Computed values

* ReK₂RbO₄ (space group I4̄): hybrid DFT (HSE06) minimum optical phonon frequency ω_min at the Γ point (imaginary modes negative) 70.51 cm⁻¹
* BiAg₂In (space group Pm), under 8 GPa pressure: DFT (r2SCAN) minimum optical phonon frequency ω_min at the Γ point (imaginary modes negative) 53.89 cm⁻¹
* RhPtLa₂P₂ (space group P6̄m2): DFT-PBEsol B_0 127 GPa
* NbTaHfC₃ (space group Imm2): DFT-PBEsol B_0 305 GPa
* Al₅Nb₃ (space group Pmmm): rev-vdW-DF2 N(E) within ~0.2 eV of E_F 0.546 states/eV per atom
* AuIn₂LuO₆ (space group P1̄): vdW-DF-cx electron effective mass m* 0.91 m_0
* Al₃Sc₄N₇ (space group R3m): r²SCAN+SOC (remark: doubtful: it includes the strain energy of another functional's geometry) formation energy from the elements -1.79 eV atom⁻¹
* HfCu3S4 (space group I-42m): PET-MAD-S 1.6 (machine-learned potential) formation energy from the elements -0.81 eV atom⁻¹
* MgYCuZn (space group F-43m): WC formation energy from the elements -0.27 eV atom⁻¹
* Ti₂MgC (space group P6₃/mmc): sX-LDA N(E) within ~0.2 eV of E_F 0.547 states/eV per atom
* AlInMgO₄ (space group R3m): mBJ electron effective mass m* 0.42 m_0
* half-Heusler GaPtTa: DFT-PBEsol minimum optical phonon frequency ω_min at the Γ point (imaginary modes negative) 174.8 cm⁻¹, optical birefringence (extraordinary minus ordinary) 0.000